V3TiN (P4/mmm, no. 123); RPA@r²SCAN (remark: doubtful: it includes the strain energy of another functional's geometry); mixing energy relative to Ti4N and V4N in the Pm-3m structure: -8.643 meV atom⁻¹
V3Ti5N2 (I4/mmm, no. 139); WC (remark: doubtful: it includes the strain energy of another functional's geometry); mixing energy relative to Ti4N and V4N in the Pm-3m structure: -7.893 meV atom⁻¹